Calculated properties

Calculations on Sc4SnN3 [No. 156] with PBE yield a volume of 14 Å³ per atom.